{"compound": "ZnBeO2", "space_group": "P3m1, no. 156", "system": "-1.5% uniaxial strain along [1-100], other dimensions held", "method": "DFT (LDA)", "calculated band gap [eV]": 2.10}